Computed values

Formula; Symmetry; Case; Functional; Remark; Result
HfWO5; Pmm2; +1% biaxial strain in the (001) plane; DFT (PBEsol); -; "energy relative to the unstrained cell 3.701 meV/atom; mean in-plane stress, positive in tension 4.498 GPa"
CdZnO2; P3m1; uniaxially strained by +1.5% along [0001]; DFT (PBEsol); -; "energy relative to the unstrained cell 1.100 meV/atom; uniaxial stress, positive in tension 1.786 GPa"
SnPtS4; P-3m1; under biaxial strain of +0.75% in the (0001) plane; PET-OMAD-S+D3(BJ) (machine-learned potential); doubtful: it relaxed to a cell whose proportions differ from the given one's by over 8%; "energy relative to the unstrained cell 1.009 meV/atom; mean in-plane stress, positive in tension 1.163 GPa"
WMo; Cmme; +2% (010) biaxial strain, out-of-plane dimension fixed; MACE-MPA-0 (machine-learned potential); -; "energy relative to the unstrained cell 27.64 meV/atom; mean in-plane stress, positive in tension 13.03 GPa"